Calculated properties

formula  case  method  Ga-Si distance at the transition state (a bond that the reaction forms) [Å]  C-Si distance at the transition state (a bond that the reaction forms) [Å]  Ga-C distance at the transition state (a bond that the reaction breaks) [Å]  lower bound on the transition state's imaginary frequency [cm-1]
clean (111) surface of silicon in its 2×2 adatom reconstruction  reaction Ga(C2H5)3(g) → Ga(C2H5)2* + C2H5* (dissociative adsorption; Ga(C2H5)2 goes to the Si rest atom and C2H5 to the Si adatom) at an adatom and the nearest rest atom (bare Si and bare Si), A = 1.54 nm² per surface cell  r²SCAN+rVV10  2.53  2.54  2.18  279